Calculated properties

monoclinic Ba4SbBr5 [#12] | HSE06 | lattice parameter a: 19.89 angstrom | unit-cell parameter b: 4.994 angstrom | unit-cell parameter c: 8.551 angstrom | density: 4.329 g/cm3 | average nearest-neighbor distance: 3.279 angstrom | ∠(a, c) of the conventional cell: 104.8 °
Hf3RuZn2, (110)-oriented film, about 9 Å thick | r2SCAN | near-Fermi-level density of states (DOS, window half-width ≈ 0.2 eV): 0.713 states/eV per atom
Ti6GeSi2 [P31m], neutral Ti vacancy (4-fold site), 54-atom cell | r2SCAN | near-Fermi-level density of states (DOS, window half-width ≈ 0.4 eV): 0.695 states/eV per atom
orthorhombic Cr3C2 [#63], Sn(Cr) center (site 1 of 2), 1 in 18 | HSE06 | near-Fermi-level density of states (DOS, window half-width ≈ 0.4 eV): 0.429 states/eV per atom
fluorite-type PtAl2, Bi substituting for Al, 1 in 16 | HISS | near-Fermi-level density of states (DOS, window half-width ≈ 0.4 eV): 0.327 states/eV per atom
RbHS [P21/m], (010) surface, 10.1 Å film | PBEsol+D3(BJ) | theoretical direct band gap: 3.012 eV
orthorhombic TaNbCo4 [#36] | MACE-MPA-0 (machine-learned potential) | atomic volume: 12.8 Å³/atom
trigonal SnSb11 [#156] | PBEsol | near-Fermi-level density of states (DOS, window half-width ≈ 0.4 eV): 0.305 states/eV per atom
orthorhombic NbRu2NiAl2 [#38], (010) face, 8.4 Å film | LDA | near-Fermi-level density of states (DOS, window half-width ≈ 0.2 eV): 0.630 states/eV per atom
orthorhombic Al6P5As [#21], Ge(Al) center (next to 4 P), 4.17% Ge | HSEsol | theoretical widest DOS gap near the Fermi level E_F: 1.947 eV | theoretical energy of the lowest unoccupied state relative to the highest occupied state: 0.000 eV
monoclinic Sc2S3 [#15] | SevenNet-0 (machine-learned potential) | atomic volume: 21.4 Å³/atom
CsRbKCdF5 [Imm2] | LDA (remark: doubtful) | directional harmonic mean hole mass ⟨1/m_h*⟩⁻¹: 1.862 m_e
Mg4Zn3O7 [Imm2] | PBEsol | polycrystalline shear modulus in the Voigt-Reuss-Hill approximation: 95.57 GPa | E_Hill: 241.4 GPa | Poisson's ratio (Voigt–Reuss–Hill average): 0.263
rhombohedral KNCO [#160], (11-20) face, 6.2 Å film | HSE06 | CBM depth below vacuum: 1.03 eV
hexagonal MgTi4InN2 [#187], (11-20) face, 6.1 Å film | SevenNet-0 (machine-learned potential) | surface formation energy: 1.61 J/m^2
tetragonal CdHg4Se5 [#82] | LDA (remark: doubtful: it includes the strain energy of another functional's geometry) | E_f: -0.27 eV per atom